Calculated properties

When the reaction Mo(C6H6)2* → Mo(cyclo[CCHCHCHCHCH])(C6H6)* + H* on Mo(110) precovered with 4.6 NH per nm² (slab area 1.75 × 10⁻¹⁴ cm² per cell) is calculated with harmonic transition-state theory on RPBE//rev-vdW-DF2 (remark: any barrier to entering the layer is left out; may be too fast, as any rise to the separated fragments isn't counted), the base-10 logarithm of the reaction probability per incident gas molecule at 300 °C, if not blocked by the layer is -14.1.

We ran harmonic transition-state theory on RPBE//rev-vdW-DF2 on the reaction Ru(C6H6)(chd)* → Ru(cyclo[CH2CHCHCHCHCH])(C6H6)* + H* on Ru(0001) precovered with 10.1 H per nm² (1.59 nm² cell, chd: 1,3-cyclohexadiene) (remark: the search may have missed a lower arrangement of the layer; any barrier to entering the layer is left out; may be too fast, as any rise to the separated fragments isn't counted) and found that its base-10 logarithm of the reaction probability per incident gas molecule at 300 °C, if not blocked by the layer is -16.0.

When the elementary step RhCl(PF3)2* → RhCl(PF3)* + PF3* on Rh(111) at an Cl precoverage of 6.4 nm⁻² (slab area 1.57 × 10⁻¹⁴ cm² per cell) is calculated with harmonic transition-state theory on r2SCAN+rVV10//rev-vdW-DF2 (remark: the same calculation in rev-vdW-DF2 missed its lab check on clean surfaces' barriers; the saddle has no imaginary mode on a rigid slab; any barrier to entering the layer is left out; the saddle is mainly another motion than the bond's breaking; the slab's lower magnetic state isn't used; may be too fast, as any rise to the separated fragments isn't counted), the base-10 logarithm of the reaction probability per incident gas molecule at 300 °C, if not blocked by the layer is -0.1.

When the reaction Ir(MeCp)(chd)* → Ir(cyclo[CH2CHCHCHCHCH])(MeCp)* + H* on Ir(111) precovered with 7.4 O per nm² (1.61 nm² cell, chd: 1,3-cyclohexadiene) is calculated with harmonic transition-state theory on optB88-vdW//rev-vdW-DF2 (remark: the same calculation in rev-vdW-DF2 missed its lab check on clean surfaces' barriers; any barrier to entering the layer is left out; may be too fast, as any rise to the separated fragments isn't counted), the base-10 logarithm of the reaction probability per incident gas molecule at 300 °C, if not blocked by the layer is 0.0.